Relaxed structures from a DFT study of Cl substituting for N at the (10-12) twin boundary in WC-type TaN

They can include metastable forms and reference structures, such as a clean host or a free molecule. Learned potentials proposed many of the starting structures, and made any amorphous part.

A periodic cell (ClN63Ta64), relaxed in r2SCAN:
128
Lattice="11.746 0 0 -5.873 10.1724 0 0 0 11.539" pbc="T T T"
Ta -1.47 2.544 0
Ta 4.405 2.544 0
Ta 7.34 2.545 0
Ta 5.873 5.087 0
Ta 8.808 5.087 0
Ta -4.406 7.629 0
Cl 1.467 0.848 1.442
N 4.415 0.831 1.442
N 7.34 0.846 1.443
N 10.266 0.831 1.443
N 0.008 3.41 1.443
N 2.926 3.41 1.443
N 5.868 3.389 1.443
N 8.813 3.389 1.443
N -1.467 5.936 1.443
N 1.467 5.944 1.443
N 4.402 5.936 1.443
N 7.34 5.939 1.443
N -2.917 8.477 1.443
N 0.007 8.473 1.443
N 2.927 8.473 1.443
N 5.851 8.477 1.443
Ta -1.47 2.544 2.886
Ta 4.405 2.544 2.885
Ta 7.34 2.545 2.885
Ta 1.467 2.635 2.949
Ta -0.006 5.101 2.887
Ta 2.94 5.101 2.887
Ta 5.873 5.087 2.885
Ta 8.808 5.087 2.885
Ta -4.406 7.629 2.885
Ta -1.459 7.619 2.887
Ta 1.467 7.63 2.887
Ta 4.394 7.619 2.887
Ta -2.858 10.128 2.949
Ta 5.793 10.128 2.949
Ta 0.013 10.17 2.887
Ta 2.921 10.17 2.887
N 1.467 0.848 4.348
N 4.419 0.849 4.34
N 7.34 0.848 4.329
N 10.261 0.849 4.34
N -0.009 3.404 4.34
N 2.943 3.404 4.34
N 5.87 3.391 4.323
N 8.81 3.391 4.323
N -1.469 5.935 4.329
N 1.467 5.939 4.332
N 4.403 5.935 4.329
N 7.34 5.936 4.323
N -2.931 8.464 4.34
N 0.003 8.475 4.332
N 2.931 8.475 4.332
N 5.865 8.464 4.34
Ta -0.001 0.001 5.783
Ta 2.935 0.001 5.783
Ta 5.875 0 5.774
Ta 8.805 0 5.774
Ta 1.467 2.544 5.783
Ta 4.408 2.546 5.774
Ta 7.34 2.544 5.769
Ta 10.273 2.546 5.774
Ta -2.938 5.087 5.769
Ta -0.002 5.091 5.774
Ta 2.936 5.091 5.774
Ta 5.872 5.087 5.769
Ta -1.467 7.628 5.774
Ta 1.467 7.63 5.771
Ta 4.401 7.628 5.774
Ta 7.34 7.625 5.774
N 1.467 0.848 7.212
N 7.34 0.85 7.212
N 4.408 0.85 7.212
N 10.273 0.85 7.212
N -0.004 3.394 7.212
N 2.939 3.394 7.212
N 5.873 3.392 7.212
N 8.807 3.392 7.212
N -1.47 5.934 7.212
N 1.467 5.936 7.212
N 4.405 5.934 7.212
N 7.34 5.933 7.212
N -2.937 8.473 7.212
N 0 8.477 7.212
N 2.935 8.477 7.212
N 5.872 8.473 7.212
Ta -0.001 0.001 8.642
Ta 2.935 0.001 8.642
Ta 1.467 2.544 8.642
Ta 4.408 2.546 8.65
Ta 10.273 2.546 8.65
Ta 7.34 7.625 8.65
Ta 5.876 0 8.65
Ta 8.805 0 8.65
Ta 7.34 2.544 8.655
Ta -2.938 5.087 8.655
Ta -0.002 5.091 8.65
Ta 2.936 5.091 8.65
Ta 5.872 5.087 8.655
Ta -1.466 7.628 8.65
Ta 1.467 7.63 8.653
Ta 4.401 7.628 8.65
N 1.468 0.848 10.076
N 4.419 0.849 10.084
N 7.34 0.848 10.095
N 10.262 0.849 10.084
N -0.009 3.404 10.084
N 2.944 3.404 10.084
N 5.87 3.391 10.101
N 8.81 3.391 10.101
N -1.469 5.935 10.095
N 1.467 5.939 10.093
N 4.403 5.935 10.095
N 7.34 5.936 10.101
N -2.931 8.464 10.084
N 0.003 8.475 10.093
N 2.932 8.475 10.093
N 5.865 8.464 10.084
Ta 1.467 2.635 11.475
Ta -0.006 5.101 11.537
Ta 2.94 5.101 11.537
Ta -1.459 7.619 11.537
Ta 1.467 7.63 11.537
Ta 4.394 7.619 11.537
Ta -2.858 10.128 11.475
Ta 5.793 10.128 11.475
Ta 0.014 10.17 11.537
Ta 2.921 10.17 11.537

A periodic cell (ClN87Ta88), relaxed in r2SCAN with the first 24 atoms held:
176
Lattice="5.873 5.8473 0 -5.873 5.8473 0 0 0 28.5803" pbc="T T T"
N 0 0.458 0.198
Ta -4.405 4.554 0.207
Ta -1.468 4.554 0.207
Ta 1.468 4.554 0.207
Ta 4.405 4.554 0.207
N -2.937 6.305 0.198
N 0 6.305 0.198
N 2.937 6.305 0.198
N -2.936 3.952 1.612
N 0 3.952 1.612
N 2.936 3.952 1.612
N 0 9.799 1.612
Ta 0 1.854 1.79
Ta -2.937 7.701 1.79
Ta 0 7.701 1.79
Ta 2.937 7.701 1.79
N -4.405 5.144 26.833
N -1.468 5.144 26.833
N 1.468 5.143 26.833
N 4.405 5.144 26.833
Ta -4.405 7.285 27.566
Ta -1.468 7.285 27.566
Ta 1.468 7.285 27.566
Ta 4.405 7.285 27.566
N -4.405 6.336 2.814
N -1.468 6.336 2.814
N 1.468 6.336 2.814
N 4.405 6.336 2.814
Ta -1.468 4.137 3.14
Ta 1.468 4.137 3.14
Ta -1.468 9.984 3.14
Ta 1.468 9.984 3.14
N 0 2.694 3.996
N -2.937 8.542 3.996
N 0 8.542 3.995
N 2.936 8.542 3.996
Ta 0 0.529 4.372
Ta -2.936 6.377 4.371
Ta 0 6.377 4.372
Ta 2.937 6.376 4.372
N -4.405 4.921 5.228
N -1.469 4.921 5.228
N 1.468 4.921 5.228
N 4.404 4.921 5.228
Ta -1.468 2.741 5.643
Ta 1.468 2.741 5.643
Ta -1.468 8.588 5.643
Ta 1.468 8.588 5.643
N 0 1.288 6.48
N -2.937 7.136 6.48
N 0 7.136 6.48
N 2.936 7.136 6.481
Ta -2.937 4.956 6.889
Ta 0 4.956 6.89
Ta 2.936 4.956 6.891
Ta -0.001 10.804 6.89
N -1.468 3.507 7.734
N 1.469 3.508 7.735
N -1.47 9.355 7.735
N 1.467 9.354 7.734
Ta -4.405 7.17 8.141
Ta -1.469 7.171 8.141
Ta 1.467 7.171 8.142
Ta 4.405 7.171 8.142
N -2.937 5.721 8.979
N 0.004 5.721 8.982
N 2.936 5.723 8.986
N -0.005 11.569 8.982
Ta -2.937 3.536 9.399
Ta 0.003 3.537 9.398
Ta 2.936 3.539 9.404
Ta -0.004 9.384 9.399
N -1.466 2.094 10.231
N 1.475 2.092 10.23
N -1.475 7.939 10.229
N 1.465 7.942 10.231
Ta -4.404 5.745 10.635
Ta -1.47 5.745 10.635
Ta 1.472 5.752 10.647
Ta 4.4 5.752 10.647
N -2.937 4.309 11.51
N -0.001 4.306 11.509
N 2.936 4.313 11.505
N 0 10.153 11.509
Ta 0.017 2.126 11.91
Ta -2.937 7.978 11.934
Ta -0.019 7.973 11.91
Ta 2.936 7.984 11.896
N -4.4 6.556 12.517
N -1.474 6.556 12.517
N 1.467 6.574 12.568
N 4.405 6.573 12.568
Ta 1.387 4.383 13.21
Ta -1.388 10.23 13.21
Ta -4.421 4.417 13.256
Ta -1.454 4.417 13.256
Ta -1.386 1.657 14.417
Ta 1.385 7.505 14.417
N -2.937 5.389 14.481
N -0.024 5.401 14.5
Ta -4.398 7.106 14.496
Ta -1.476 7.106 14.496
N 0.023 11.248 14.5
Cl 2.936 5.544 14.684
N 0.02 1.924 15.917
N -2.937 7.663 15.932
N -0.021 7.771 15.917
N 2.936 7.834 15.896
Ta -2.937 4.044 16.098
Ta 0.01 4.027 16.104
Ta -0.012 9.874 16.105
Ta 2.936 3.851 16.267
N -4.414 5.351 17.139
N -1.46 5.351 17.139
N 1.468 5.331 17.159
N 4.404 5.332 17.159
Ta -1.478 1.703 17.428
Ta 1.476 7.55 17.428
Ta 1.449 1.688 17.463
Ta -1.451 7.535 17.463
N -2.937 3.142 18.317
N -0.01 3.138 18.322
N 2.936 3.126 18.321
N 0.01 8.986 18.322
Ta -2.937 5.308 18.7
Ta 0.003 5.305 18.704
Ta 2.936 5.317 18.714
Ta -0.004 11.153 18.704
N 1.469 6.766 19.549
N 4.403 6.766 19.549
N -4.408 6.762 19.555
N -1.465 6.761 19.555
Ta -1.471 3.093 19.962
Ta 1.462 3.093 19.972
Ta -1.463 8.94 19.972
Ta 1.469 8.941 19.962
N -2.937 4.549 20.801
N 0 4.547 20.803
N 2.936 4.548 20.807
N 0 10.395 20.803
Ta -0.002 0.883 21.216
Ta -2.937 6.73 21.215
Ta 0.001 6.73 21.216
Ta 2.936 6.731 21.217
N -1.469 2.333 22.058
N 1.468 2.332 22.06
N -1.468 8.179 22.06
N 1.468 8.181 22.058
Ta -4.405 4.515 22.465
Ta -1.469 4.515 22.465
Ta 1.468 4.516 22.468
Ta 4.404 4.516 22.468
N 0 0.119 23.303
N -2.937 5.967 23.303
N 0 5.967 23.303
N 2.936 5.967 23.304
Ta 0 2.308 23.728
Ta -2.937 8.155 23.728
Ta 0 8.155 23.728
Ta 2.936 8.156 23.727
N -1.469 3.748 24.555
N 1.468 3.748 24.556
N -1.468 9.595 24.556
N 1.468 9.595 24.555
Ta -4.405 5.944 24.959
Ta -1.468 5.944 24.959
Ta 1.468 5.944 24.959
Ta 4.405 5.944 24.959
N 0 1.534 25.837
N -2.937 7.381 25.837
N 0 7.382 25.837
N 2.936 7.382 25.837
Ta -2.937 3.705 26.254
Ta 0 3.705 26.254
Ta 2.937 3.705 26.254
Ta 0 9.553 26.254

A periodic cell (ClN87Ta88), relaxed in r2SCAN with the first 24 atoms held:
176
Lattice="5.873 5.8473 0 -5.873 5.8473 0 0 0 28.5803" pbc="T T T"
N 0 0.458 0.198
Ta -4.405 4.554 0.207
Ta -1.468 4.554 0.207
Ta 1.468 4.554 0.207
Ta 4.405 4.554 0.207
N -2.937 6.305 0.198
N 0 6.305 0.198
N 2.937 6.305 0.198
N -2.936 3.952 1.612
N 0 3.952 1.612
N 2.936 3.952 1.612
N 0 9.799 1.612
Ta 0 1.854 1.79
Ta -2.937 7.701 1.79
Ta 0 7.701 1.79
Ta 2.937 7.701 1.79
N -4.405 5.144 26.833
N -1.468 5.144 26.833
N 1.468 5.143 26.833
N 4.405 5.144 26.833
Ta -4.405 7.285 27.566
Ta -1.468 7.285 27.566
Ta 1.468 7.285 27.566
Ta 4.405 7.285 27.566
N -4.405 6.332 2.816
N -1.468 6.333 2.816
N 1.468 6.332 2.816
N 4.405 6.332 2.816
Ta -1.468 4.132 3.142
Ta 1.468 4.132 3.142
Ta -1.468 9.979 3.142
Ta 1.468 9.979 3.142
N 0 2.688 3.998
N -2.937 8.536 3.998
N 0 8.536 3.998
N 2.936 8.536 3.998
Ta 0 0.522 4.374
Ta -2.937 6.37 4.374
Ta 0 6.37 4.374
Ta 2.937 6.37 4.374
N -4.405 4.912 5.232
N -1.469 4.912 5.232
N 1.468 4.912 5.232
N 4.404 4.912 5.232
Ta -1.468 2.731 5.647
Ta 1.468 2.731 5.647
Ta -1.468 8.579 5.647
Ta 1.468 8.579 5.647
N 0 1.277 6.485
N -2.937 7.125 6.485
N -0.001 7.125 6.485
N 2.936 7.124 6.485
Ta -2.937 4.944 6.894
Ta 0 4.945 6.894
Ta 2.936 4.944 6.896
Ta -0.001 10.791 6.896
N -1.469 3.493 7.74
N 1.469 3.493 7.742
N -1.469 9.341 7.743
N 1.466 9.341 7.742
Ta -4.405 7.157 8.147
Ta -1.469 7.158 8.149
Ta 1.467 7.157 8.148
Ta 4.404 7.156 8.148
N -2.937 5.706 8.986
N 0 5.706 8.986
N 2.937 5.705 8.988
N -0.002 11.552 8.988
Ta -2.937 3.517 9.407
Ta -0.001 3.517 9.407
Ta 2.936 3.518 9.413
Ta -0.001 9.365 9.413
N -1.469 2.075 10.239
N 1.472 2.076 10.241
N -1.469 7.925 10.245
N 1.464 7.924 10.241
Ta -4.406 5.728 10.641
Ta -1.469 5.728 10.641
Ta 1.468 5.728 10.641
Ta 4.404 5.726 10.648
N -2.935 4.286 11.515
N -0.002 4.286 11.515
N 2.936 4.293 11.535
N 0 10.141 11.535
Ta 0.006 2.112 11.928
Ta -2.934 7.966 11.947
Ta -0.004 7.966 11.947
Ta 2.929 7.959 11.928
N -4.4 6.525 12.521
N -1.469 6.524 12.523
N 1.462 6.525 12.521
N 4.404 6.534 12.53
Ta -4.375 4.385 13.247
Ta -1.469 4.369 13.243
Ta 1.437 4.386 13.247
Ta 4.404 4.398 13.273
Ta 4.404 7.237 14.427
N -2.934 5.38 14.481
N -0.004 5.38 14.481
N 2.918 5.365 14.457
Ta -4.419 7.111 14.472
Ta -1.469 7.083 14.482
Ta 1.481 7.111 14.472
N 0.017 11.213 14.457
N -0.01 1.91 15.897
N -2.953 7.671 15.896
N 0.015 7.671 15.896
N 2.946 7.757 15.897
Ta 2.797 3.877 15.989
Ta 0.139 9.724 15.99
Ta -2.918 4.006 16.067
Ta -0.019 4.006 16.067
Cl 4.404 5.416 16.85
N -4.401 5.343 17.111
N 1.463 5.343 17.111
N -1.469 5.366 17.118
Ta 1.452 1.696 17.437
Ta -1.469 1.852 17.448
Ta 1.483 7.543 17.437
Ta -1.469 7.555 17.427
N -2.937 3.167 18.318
N 0 3.167 18.318
N 2.918 3.152 18.279
N 0.018 8.999 18.279
Ta -2.932 5.322 18.681
Ta -0.006 5.322 18.681
Ta 2.876 5.304 18.728
Ta 0.059 11.152 18.728
N -4.402 6.769 19.538
N -1.469 6.783 19.526
N 1.464 6.769 19.538
N 4.404 6.777 19.54
Ta -1.469 8.959 19.937
Ta -1.469 3.113 19.973
Ta 1.461 3.105 19.958
Ta 1.474 8.952 19.958
N -2.937 4.563 20.795
N -0.001 4.563 20.796
N 2.932 4.554 20.79
N 0.005 10.402 20.79
Ta -0.004 0.896 21.209
Ta -2.935 6.743 21.204
Ta -0.003 6.743 21.204
Ta 2.94 6.744 21.209
N 1.468 2.343 22.047
N -1.468 8.193 22.04
N 1.468 8.19 22.048
N -1.469 2.342 22.053
Ta -4.403 4.526 22.462
Ta -1.469 4.529 22.463
Ta 1.466 4.526 22.462
Ta 4.405 4.524 22.459
N -0.001 0.127 23.295
N -2.937 5.977 23.294
N 0 5.977 23.294
N 2.937 5.974 23.295
Ta 0 2.315 23.724
Ta -2.937 8.163 23.72
Ta 0 8.163 23.72
Ta 2.936 8.162 23.724
N -1.469 3.755 24.549
N 1.468 3.754 24.548
N -1.468 9.601 24.546
N 1.468 9.601 24.548
Ta -4.405 5.949 24.957
Ta -1.468 5.95 24.957
Ta 1.468 5.949 24.957
Ta 4.405 5.949 24.957
N 0 1.538 25.831
N -2.937 7.385 25.83
N 0 7.385 25.831
N 2.936 7.385 25.831
Ta -2.937 3.709 26.251
Ta 0 3.709 26.251
Ta 2.937 3.708 26.25
Ta 0 9.556 26.25

A periodic cell (ClN87Ta88), relaxed in r2SCAN with the first 24 atoms held:
176
Lattice="5.873 5.8473 0 -5.873 5.8473 0 0 0 28.5803" pbc="T T T"
N 0 0.458 0.198
Ta -4.405 4.554 0.207
Ta -1.468 4.554 0.207
Ta 1.468 4.554 0.207
Ta 4.405 4.554 0.207
N -2.937 6.305 0.198
N 0 6.305 0.198
N 2.937 6.305 0.198
N -2.936 3.952 1.612
N 0 3.952 1.612
N 2.936 3.952 1.612
N 0 9.799 1.612
Ta 0 1.854 1.79
Ta -2.937 7.701 1.79
Ta 0 7.701 1.79
Ta 2.937 7.701 1.79
N -4.405 5.144 26.833
N -1.468 5.144 26.833
N 1.468 5.143 26.833
N 4.405 5.144 26.833
Ta -4.405 7.285 27.566
Ta -1.468 7.285 27.566
Ta 1.468 7.285 27.566
Ta 4.405 7.285 27.566
N -4.405 6.331 2.813
N -1.469 6.331 2.813
N 1.468 6.331 2.813
N 4.404 6.331 2.813
Ta -1.468 4.131 3.14
Ta 1.468 4.131 3.139
Ta -1.468 9.978 3.139
Ta 1.468 9.979 3.14
N 0 2.687 3.996
N -2.937 8.534 3.996
N 0 8.534 3.996
N 2.936 8.535 3.996
Ta 0 0.521 4.37
Ta -2.937 6.367 4.371
Ta 0 6.368 4.37
Ta 2.936 6.37 4.369
N -4.406 4.91 5.231
N -1.468 4.91 5.231
N 1.467 4.911 5.23
N 4.405 4.911 5.23
Ta -1.468 2.731 5.642
Ta 1.468 2.729 5.64
Ta -1.468 8.576 5.64
Ta 1.467 8.578 5.642
N 0.001 1.275 6.481
N -2.937 7.119 6.48
N -0.002 7.122 6.481
N 2.936 7.126 6.482
Ta -2.937 4.939 6.891
Ta -0.001 4.943 6.887
Ta 2.936 4.952 6.885
Ta 0 10.79 6.887
N -1.464 3.494 7.744
N 1.465 3.489 7.731
N -1.466 9.336 7.731
N 1.463 9.341 7.744
Ta -4.406 7.145 8.141
Ta -1.468 7.145 8.141
Ta 1.469 7.163 8.137
Ta 4.403 7.163 8.137
N -2.937 5.695 8.984
N -0.014 5.71 8.978
N 2.936 5.717 8.979
N 0.013 11.557 8.978
Ta 2.936 3.477 9.334
Ta -2.937 3.519 9.409
Ta 0.006 3.52 9.418
Ta -0.007 9.367 9.418
N -1.454 2.093 10.244
N 1.48 2.063 10.241
N -1.481 7.911 10.241
N 1.452 7.94 10.244
Ta 1.394 5.802 10.625
Ta 4.477 5.802 10.625
Ta -4.402 5.709 10.65
Ta -1.472 5.709 10.65
N -2.937 4.27 11.522
N 0.006 4.299 11.54
N -0.008 10.147 11.54
Cl 2.936 4.27 11.602
Ta 2.936 7.953 11.946
Ta 0.016 2.118 11.959
Ta -2.937 7.811 11.971
Ta -0.017 7.965 11.959
N -4.426 6.496 12.56
N -1.449 6.496 12.56
N 1.447 6.538 12.552
N 4.425 6.538 12.552
Ta -4.363 4.385 13.285
Ta -1.512 4.386 13.285
Ta 1.33 4.433 13.419
Ta -1.331 10.28 13.419
N -2.937 5.408 14.55
N 2.936 5.395 14.518
Ta -4.407 7.109 14.543
Ta -1.467 7.11 14.543
Ta 1.472 7.203 14.506
Ta 4.399 7.203 14.506
N -0.032 5.427 14.567
N 0.031 11.274 14.567
N 0.002 1.903 15.929
N -0.003 7.75 15.93
N -2.937 7.751 15.925
N 2.936 7.752 15.927
Ta -2.937 4.001 16.117
Ta -0.01 3.997 16.134
Ta 2.936 4.009 16.115
Ta 0.009 9.844 16.134
N -4.401 5.365 17.149
N -1.472 5.365 17.149
N 1.467 5.358 17.145
N 4.405 5.358 17.145
Ta -1.47 1.711 17.457
Ta 1.468 1.717 17.464
Ta -1.469 7.565 17.464
Ta 1.469 7.558 17.457
N -2.937 3.154 18.32
N -0.003 3.157 18.317
N 2.936 3.157 18.321
N 0.002 9.004 18.318
Ta -2.937 5.324 18.7
Ta -0.001 5.324 18.701
Ta 2.936 5.321 18.7
Ta -0.001 11.171 18.701
N -4.404 6.779 19.554
N -1.469 6.779 19.554
N 1.468 6.777 19.553
N 4.405 6.777 19.553
Ta -1.47 3.108 19.967
Ta 1.467 3.109 19.969
Ta -1.468 8.957 19.969
Ta 1.469 8.956 19.967
N -2.937 4.561 20.804
N -0.001 4.561 20.805
N 2.936 4.561 20.805
N 0 10.408 20.805
Ta 0 0.894 21.216
Ta -2.937 6.742 21.216
Ta 0 6.742 21.216
Ta 2.936 6.741 21.215
N -1.468 2.342 22.059
N 1.468 2.342 22.06
N -1.468 8.19 22.06
N 1.468 8.19 22.059
Ta -4.405 4.525 22.467
Ta -1.468 4.525 22.467
Ta 1.468 4.525 22.467
Ta 4.405 4.525 22.467
N 0 0.127 23.304
N -2.937 5.974 23.304
N 0 5.975 23.304
N 2.936 5.974 23.304
Ta 0 2.315 23.728
Ta -2.937 8.162 23.728
Ta 0 8.162 23.728
Ta 2.937 8.162 23.728
N -1.469 3.753 24.556
N 1.468 3.753 24.556
N -1.468 9.6 24.556
N 1.468 9.6 24.556
Ta -4.405 5.948 24.96
Ta -1.468 5.948 24.96
Ta 1.468 5.948 24.96
Ta 4.405 5.948 24.96
N 0 1.537 25.837
N -2.937 7.384 25.837
N 0 7.384 25.837
N 2.936 7.384 25.837
Ta -2.937 3.707 26.255
Ta 0 3.707 26.254
Ta 2.937 3.707 26.255
Ta 0 9.555 26.255

A periodic cell (ClN87Ta88), relaxed in r2SCAN with the first 24 atoms held:
176
Lattice="5.873 5.8473 0 -5.873 5.8473 0 0 0 28.5803" pbc="T T T"
N 0 0.458 0.198
Ta -4.405 4.554 0.207
Ta -1.468 4.554 0.207
Ta 1.468 4.554 0.207
Ta 4.405 4.554 0.207
N -2.937 6.305 0.198
N 0 6.305 0.198
N 2.937 6.305 0.198
N -2.936 3.952 1.612
N 0 3.952 1.612
N 2.936 3.952 1.612
N 0 9.799 1.612
Ta 0 1.854 1.79
Ta -2.937 7.701 1.79
Ta 0 7.701 1.79
Ta 2.937 7.701 1.79
N -4.405 5.144 26.833
N -1.468 5.144 26.833
N 1.468 5.143 26.833
N 4.405 5.144 26.833
Ta -4.405 7.285 27.566
Ta -1.468 7.285 27.566
Ta 1.468 7.285 27.566
Ta 4.405 7.285 27.566
N -4.405 6.332 2.811
N -1.468 6.332 2.811
N 1.468 6.333 2.811
N 4.405 6.333 2.81
Ta -1.468 4.133 3.138
Ta 1.468 4.133 3.138
Ta -1.468 9.98 3.138
Ta 1.468 9.98 3.138
N 0 2.688 3.991
N -2.937 8.535 3.991
N 0 8.535 3.991
N 2.937 8.536 3.991
Ta 0 0.523 4.367
Ta -2.936 6.37 4.369
Ta 0 6.37 4.369
Ta 2.936 6.37 4.367
N -4.404 4.913 5.223
N -1.469 4.914 5.225
N 1.467 4.913 5.223
N 4.405 4.913 5.222
Ta -1.468 2.734 5.638
Ta 1.468 2.732 5.638
Ta -1.468 8.578 5.639
Ta 1.468 8.58 5.638
N 0 1.279 6.472
N -2.935 7.125 6.477
N -0.001 7.125 6.477
N 2.936 7.126 6.472
Ta -2.936 4.946 6.887
Ta -0.001 4.946 6.887
Ta 2.935 4.947 6.881
Ta 0.001 10.794 6.881
N -1.469 3.497 7.73
N 1.467 3.496 7.727
N -1.469 9.342 7.724
N 1.469 9.343 7.728
Ta -4.407 7.158 8.132
Ta -1.468 7.155 8.146
Ta 1.47 7.158 8.132
Ta 4.404 7.159 8.131
N -2.937 5.706 8.977
N 0 5.706 8.977
N 2.933 5.709 8.97
N 0.003 11.557 8.97
Ta -2.934 3.52 9.398
Ta -0.003 3.52 9.397
Ta 2.937 3.525 9.384
Ta -0.001 9.372 9.384
N -1.469 2.07 10.224
N 1.462 2.079 10.206
N -1.468 7.925 10.212
N 1.474 7.926 10.206
Ta -4.385 5.729 10.637
Ta 1.448 5.729 10.636
Ta 4.404 5.731 10.609
Ta -1.469 5.701 10.662
N -2.922 4.287 11.521
N -0.015 4.288 11.521
N 2.923 4.307 11.475
N 0.014 10.154 11.475
Ta 0.004 2.094 11.914
Ta 2.932 7.941 11.914
Ta -2.979 7.981 11.86
Ta 0.042 7.981 11.86
N -4.377 6.542 12.544
N 1.44 6.542 12.544
N 4.404 6.54 12.508
Ta -1.469 4.241 13.239
Ta 4.404 4.508 13.208
Ta 1.487 4.362 13.253
Ta 1.449 10.209 13.253
Cl -1.469 7.971 13.674
N -3.058 5.277 14.455
N 0.121 5.277 14.456
N 2.939 5.386 14.509
Ta 4.404 7.14 14.47
Ta -4.434 7.154 14.502
Ta 1.497 7.155 14.502
N -0.003 11.234 14.509
Ta -1.468 6.2 15.214
N 0.008 1.83 15.92
N -2.947 7.723 15.925
N 0.01 7.723 15.925
N 2.928 7.677 15.92
Ta -2.968 3.898 16.143
Ta 0.031 3.898 16.143
Ta 2.922 4.006 16.113
Ta 0.014 9.854 16.113
N -4.399 5.33 17.136
N 1.462 5.33 17.136
N 4.404 5.341 17.144
N -1.469 5.377 17.075
Ta -1.469 1.672 17.45
Ta 1.471 1.684 17.47
Ta 1.464 7.532 17.47
Ta -1.469 7.631 17.509
N -2.942 3.141 18.305
N 0.005 3.141 18.305
N 2.927 3.152 18.327
N 0.009 8.999 18.327
Ta -2.944 5.31 18.712
Ta 0.007 5.31 18.712
Ta 2.935 5.308 18.707
Ta 0.001 11.155 18.707
N 4.404 6.767 19.549
N -4.401 6.76 19.555
N -1.469 6.769 19.566
N 1.464 6.76 19.555
Ta -1.469 3.101 19.959
Ta 1.468 3.099 19.973
Ta 1.468 8.947 19.973
Ta -1.469 8.955 19.988
N -2.936 4.55 20.801
N -0.001 4.55 20.801
N 2.934 4.554 20.809
N 0.002 10.402 20.809
Ta -0.001 0.888 21.218
Ta -2.936 6.735 21.221
Ta -0.001 6.735 21.222
Ta 2.937 6.735 21.218
N -1.469 2.338 22.056
N 1.467 2.337 22.06
N -1.468 8.184 22.065
N 1.469 8.184 22.06
Ta -4.405 4.52 22.47
Ta -1.469 4.519 22.468
Ta 1.468 4.52 22.47
Ta 4.405 4.523 22.473
N 0 0.124 23.304
N -2.936 5.97 23.304
N -0.001 5.97 23.304
N 2.936 5.971 23.304
Ta 0 2.311 23.729
Ta -2.937 8.159 23.731
Ta 0 8.159 23.731
Ta 2.937 8.159 23.729
N -1.469 3.751 24.554
N 1.468 3.751 24.555
N -1.468 9.599 24.557
N 1.468 9.598 24.556
Ta -4.405 5.947 24.961
Ta -1.468 5.946 24.961
Ta 1.468 5.947 24.961
Ta 4.405 5.947 24.962
N 0 1.536 25.836
N -2.937 7.383 25.837
N 0 7.383 25.837
N 2.936 7.384 25.836
Ta -2.937 3.707 26.254
Ta 0 3.707 26.254
Ta 2.936 3.707 26.255
Ta 0 9.555 26.255
